Calculated properties

Crystal, Space group, Case, Theory, Theoretical band gap [eV]
YRuO4, P21/c, "(001) surface, 10.8 Å film", optB88-vdW, 0.0
MoNiRuSi3, #160, -, mBEEF, 0.3
Cl2Cu3Se2, #199, -, DFT (r2SCAN), 0.0
(11-20)-oriented BaGaIrSr surface, #160, t_film = 4.3 Å, hybrid DFT (HSE06), 0.0
Cu2HgSe2SnTe2, #42, -, DFT (r2SCAN), 0.0
Al2H2O10SeTe, #5, -, hybrid DFT (HSE06), 4.3
(001)-oriented Cu4Si2Y3 surface, #12, t_film = 7.7 Å, MS1, 0.0
(11-20)-oriented As3Cd2KMg2 surface, #166, t_film = 8.8 Å, HISS, 1.8
Ca2Si2SrZn2, #166, -, DFT (PBEsol), 0.0
(10-10)-oriented As2La2Pt surface, #194, t_film = 15.0 Å, hybrid DFT (HSE06), 0.0
AlRe8Ti2Zr, #156, -, hybrid DFT (HSE06), 0.0
(110)-oriented Al5Ni4Ti surface, #123, t_film = 6.0 Å, r²SCAN+rVV10, 0.0